Calculated properties

| Formula | Case | Functional | Remark | Ni-O distance (reacting bond in the first reactant) [Å] | Ni-O Mayer bond order (reacting bond in the first reactant) | Hirshfeld charge on the Ni in the first reactant [e] |
|---|---|---|---|---|---|---|
| gas-phase ligand exchange Ni(acac)2 + Al(CH3)2Cl → Ni(acac)Cl + Al(acac)(CH3)2 | acac: acetylacetonate | ωB97X-D3(BJ) | a ground state's spin is unsure | 1.93 | 1.03 | 0.42 |